Simulation summary

orthorhombic TaZr2MoP4 (space group Pmm2, orthorhombic) | GGA-PBEsol | cell volume per atom 16 A^3/atom